Calculated properties

When SnSiO4 in C2 (-1.5% biaxial strain in the (100) plane) is calculated with DFT (PBE), the calculated smallest direct gap is 2.900 eV. We ran r2SCAN meta-GGA on tetragonal ordered AlP0.6As0.4 in No. 119 and found that its formation energy is -0.70 eV/atom. When Y2CH2 in I-4m2 is calculated with PBE0, the calculated smallest direct gap is 2.689 eV. We ran LDA+SOC on hexagonal WSSe in No. 187 ((0001) biaxial strain, ε = -1%) and found that its hole mass (harmonic mean over directions) is 0.572 m_e. We ran vdW-DF-C09 on orthorhombic TiNbO4 in No. 65 and found that its density of states within about 0.2 eV of the Fermi level is 0.589 states/eV per atom. When trigonal In3P2As in No. 156 is calculated with PBE+D3(BJ), the calculated smallest direct gap is 0.170 eV. We ran DFT (PBEsol) on MgZn2O3 in C2/m and found that its shortest distance from O to its first shell of neighbours is 2.107 Å and its longest distance from O to its first shell of neighbours is 2.143 Å. When orthorhombic Sr2Tl2NP in No. 47 is calculated with r2SCAN meta-GGA, the volume is 28.1 Å³/atom. We ran DFT (PBEsol) on Mg3HgSTe3 in Pmm2 (+0.5% uniaxial strain along [100]) and found that its mean electron effective mass is 0.15 m_e. When tetragonal La3Mn3Al2C2 in No. 115 is calculated with MACE-MPA-0 (machine-learned potential) (remark: doubtful: it relaxed to a cell whose proportions differ from the given one's by over 8%), the lowest optical phonon at the zone centre (negative if imaginary) is -146.9 cm⁻¹. When Ba3O2Se in P-3m1 is calculated with DFT (PBEsol), the hole mass (harmonic mean over directions) is 0.694 m_e, the shear modulus (Hill average) is 29.44 GPa, the Young's modulus (Hill average) is 75.79 GPa, the elastic constant C11 is 92.11 GPa and the elastic constant C12 is 44.41 GPa. When HfNbN2 in P4/mmm is calculated with DFT (PBE), the density is 11.04 g/cm³, the mean distance to the nearest neighbour is 2.238 Å, the lattice constant a is 3.165 Å, the lattice constant c is 4.494 Å and the mean distance from the Nb site to its 6 nearest neighbours is 2.241 Å. We ran DFT (PBE) on cubic perovskite BaTiO3 ((111) biaxial strain, ε = -1%) (remark: doubtful) and found that its hole mass (harmonic mean over directions) is 1.145 m_e. When trigonal GaAl2Sb2As in No. 156 is calculated with PET-OMat-S (machine-learned potential), the bulk modulus is 52 GPa. We ran DFT (PBE) on cubic ordered Na0.75Li0.25I in No. 215 and found that its volume is 42.5 Å³/atom. When monoclinic Bi5SbSe4Te5 in No. 8 is calculated with HSE06@PBE, the calculated band gap is 0.35 eV.